Calculated properties

MgLa2InN (space group P4/mmm), neutral In interstitial (In_i), 30-atom cell; rev-vdW-DF2; mean density of states in a window of roughly ±0.4 eV centred on EF 0.461 states/eV per atom
LiNiH3 (space group Pm-3m), neutral interstitial B atom (B_i), 40-atom cell; LDA; mean density of states in a window of roughly ±0.4 eV centred on EF 0.141 states/eV per atom